Simulation summary

When Sn5SSe3Te (R3m) is calculated with hybrid DFT (HSE06), the theoretical E_gap is 0.33 eV.
When TiSnO4 (I-4m2) (+1.5% biaxial strain in the (001) plane) is calculated with hybrid DFT (HSE06), the theoretical smallest valence-to-conduction band gap at the same k-point is 4.207 eV.
When tetragonal Cs₂TeICl₅ (I4mm) is calculated with DFT-PBEsol, the K_0 is 11 GPa.
When monoclinic KSnFI₂ (P2₁/m) ((001) in-plane biaxial strain of +1.5%) is calculated with GW (G0W0@r2SCAN), the theoretical E_gap is 3.97 eV.
We ran SevenNet-l3i5 (machine-learned potential) on monoclinic Cu₃Sn₄ (C2/m) and found that its K_0 is 68 GPa.
When orthorhombic Al₂Ga₂P₂BiSb (Pmm2) is calculated with DFT (r2SCAN), the wavenumber of the lowest-lying optical phonon at the Brillouin zone centre (negative if imaginary) is 52.54 cm⁻¹.
We ran GFN1-xTB (tight binding) on trigonal Sn₅Si₂C (P3m1) and found that its wavenumber of the lowest-lying optical phonon at the Brillouin zone centre (negative if imaginary) is -33.21 cm⁻¹.
When orthorhombic Pt₃Mg (Cmmm) is calculated with DFT (r2SCAN), the ρ is 16.59 g/cc, the ⟨d_NN⟩ is 2.762 angstrom, the lattice parameter a is 5.623 angstrom, the b lattice parameter is 7.616 angstrom, the cell length c is 2.849 angstrom and the average nearest-neighbor distance at the 12-coordinate Mg site is 2.785 angstrom.